Calculations on trigonal B2NP [P3m1, No. 156] (at p = 16 GPa) with HSE06 yield a relative volume variation of -5.940 %.

With PBEsol, we obtain for TeO2 [C2] (at 1.5 GPa) a relative volume variation of -4.118 %.

Calculations on hexagonal Ca2NI [P6_3/mmc, No. 194] (at p = 1.5 GPa) with r2SCAN yield a relative volume variation of -2.543 %.

Calculations on NiAs-type IrSn (at p = 3 GPa) with r2SCAN yield a relative volume variation of -1.685 %.

With r2SCAN, we obtain for tetragonal NiAgIn4 [P4/mmm, No. 123] (at p = 6 GPa) a relative volume variation of -6.562 %.

With r2SCAN, we obtain for tetragonal Au2AgZn [P4/mmm, No. 123] (at p = 4 GPa) a relative volume variation of -2.825 %.

Calculations on rhombohedral Sc4Au3In [R-3m, No. 166] (at p = 3 GPa) with r2SCAN yield a relative volume variation of -2.698 %.

With r2SCAN, we obtain for tetragonal MgZnSe2 [P-4m2, No. 115] (at p = 4 GPa) a relative volume variation of -5.848 %.